K₂Sn₄Se₅S₃ in P1 by HSE06 hybrid DFT → energy of mixing from KSn2Se4 and KSn2S4 in the Cm structure 2.914 meV/atom